Computed values

formula  space group  method  result  experimental value
Ag2CoF6  #136  r²SCAN+U  μ_Ag -0.28 Bohr magnetons; μ_Co 3.04 Bohr magnetons  -
Co3TeO8  #166  r²SCAN+U+rVV10  μ_Co 0.18 Bohr magnetons  -
CaCu3Co4O12  #204  r²SCAN+U  μ_Co 0.03 Bohr magnetons  -
Ag(NO3)2  P21/c  r²SCAN+rVV10  μ_Ag 0.45 Bohr magnetons  -
Cu5Cr2O10  P-1  r2SCAN  μ_Cr -0.19 Bohr magnetons  -
CaLaCu  #107  r²SCAN+rVV10  μ_Ca 0.06 Bohr magnetons; μ_La 0.08 Bohr magnetons; μ_Cu 0.04 Bohr magnetons  -
Ba4RhSe  #12  r²SCAN+rVV10  μ_Rh 0.07 Bohr magnetons  -
BaSrPtAl  #160  r²SCAN+rVV10  μ_Ba 0.06 Bohr magnetons; μ_Sr 0.04 Bohr magnetons; μ_Pt 0.05 Bohr magnetons  -
PuVBr6  #12  r²SCAN+U+rVV10  μ_Pu 4.37 Bohr magnetons; μ_V 2.31 Bohr magnetons  -
Cr3SeBr7  P3m1  r²SCAN+U+rVV10  μ_Cr 2.97 Bohr magnetons; μ_Se -0.24 Bohr magnetons  -
BaSr2FeO5  #71  r²SCAN+U  μ_Fe 3.52 Bohr magnetons  -
Li2WBr6  #148  r²SCAN+U+rVV10  μ_W 1.42 Bohr magnetons  -
Sr6AgN  C2/m  r²SCAN+rVV10  μ_N 0.04 Bohr magnetons  -
Sr6NiRh  C2/m  r²SCAN+rVV10  μ_Ni -0.09 Bohr magnetons; μ_Rh 0.06 Bohr magnetons  -
Zr3IBr7  P3m1  r²SCAN+rVV10  μ_Zr 0.37 Bohr magnetons  -
BaMo2(PO4)3  #167  r2SCAN  μ_Mo 1.40 Bohr magnetons  -
EuMn2O8  #164  r²SCAN+rVV10  μ_Eu 6.21 Bohr magnetons; μ_Mn 0.30 Bohr magnetons  -
LuNiO3  #74  r2SCAN  μ_Ni 0.95 Bohr magnetons  LuNiO3 (monoclinic P21/n, P21/c): ordered moment = 0.7 μB (for Ni, smaller-moment Ni site, charge-ordered)